First-principles data

DFT (r2SCAN) predicts that Fe6SnGe (space group P4/mmm, #123) has a volume of 13.2 Å³/atom.

mBEEF gives K2YBiSe2S2 (space group P2/m) a volume of 28.6 Å³/atom.

DFT (LDA) predicts that Ru3Si (space group Fm-3m) has a net magnetic moment of 0.30 μB/atom.

DFT (r2SCAN) gives CaPbF6 (space group R-3) a static dielectric constant of 5.8.

SevenNet-l3i5 (machine-learned potential) predicts that CdPbBr6 (space group R-3) (remark: without LO-TO splitting) has a highest zone-center phonon frequency of 140 cm-1.

SevenNet-0 (machine-learned potential) predicts that Sn2CGe (space group Fmm2, #42) has a volume of 27.0 Å³/atom.

vdW-DF-cx predicts that InAl2BN4 (space group P-42m, #111) (+2.4% uniaxial strain parallel to [001]) has a calculated band gap of 2.27 eV.

r²SCAN+SOC predicts that Li2Pd3Zn (space group P4/mmm, #123) has a volume of 13.3 Å³/atom.

r²SCAN+D3(BJ) gives Mg2In2Se3Te2 (space group P-3m1, #164) a mean electron effective mass of 0.29 m_e.

r²SCAN-L predicts that ZrV3C4 (space group Pm-3m, #221) has a volume of 10.1 Å³/atom.

hybrid DFT (HSE06) predicts that KNaAsH (space group P3m1, #156) has a calculated smallest direct gap of 1.834 eV.

DFT (PBEsol) predicts that RbNa2F3 (space group Immm) has a lattice constant a of 3.633 Å, a lattice constant b of 4.535 Å, a lattice constant c of 11.73 Å, a density of 3.239 g/cm³ and a mean distance to the nearest neighbour of 2.342 Å.

vdW-DF2 gives Cu2SnBr6 (space group R-3, #148) (at a pressure of 8 GPa) (remark: without LO-TO splitting) a highest zone-center phonon frequency of 193 cm-1.

GFN1-xTB (tight binding) gives B4N2PAs (space group R3m, #160) (-1.5% uniaxial strain parallel to [0001]) a volume of 9.2 Å³/atom.

HSE03 gives Nd2AuZnSi2 (space group P-6m2, #187) (remark: doubtful: the cell isn't fully relaxed) a volume of 23.1 Å³/atom.

DFT (r2SCAN) predicts that SrCdIn2Ge (space group I4mm) has a resistivity times mean free path, ρλ (along c) of 43.12 10⁻¹⁶ Ω m².

DFT (PBEsol) gives InHBr (space group Immm, #71) (remark: without LO-TO splitting) a highest zone-center phonon frequency of 4123 cm-1.

DFT (r2SCAN) predicts that Ge5SiN8 (space group F-43m) (+0.75% biaxial strain in the (111) plane) has an energy relative to the unstrained cell of 2.210 meV/atom and a mean in-plane stress, positive in tension of 4.834 GPa.

DFT (PBEsol) predicts that TiAuZnAl (space group F-43m, #216) has a bulk modulus of 134 GPa.

DFT (r2SCAN) gives Rb2PdF5 (space group P4/mmm, #123) (-1.2% (100) biaxial strain) a volume of 18.9 Å³/atom.

hybrid DFT (HSE06) gives SrMgZn2Ge2 (space group P-3m1) (-0.8% biaxial strain in the (0001) plane) a volume of 20.9 Å³/atom.

WC predicts that BaSrPt (space group I4mm, #107) (remark: doubtful) has a mean Fermi velocity of 2.872 10⁵ m/s.

PET-OMAD-S (machine-learned potential) gives Na2Ga2S3Se (space group C2, #5) a formation energy of -0.93 eV/atom.

DFT (PBEsol) gives K3La3S3TeSe2 (space group Cm, #8) a longitudinal speed of sound in a polycrystal of 3.902 km/s, a transverse speed of sound in a polycrystal of 2.240 km/s and an elastic Debye temperature of 236.5 K.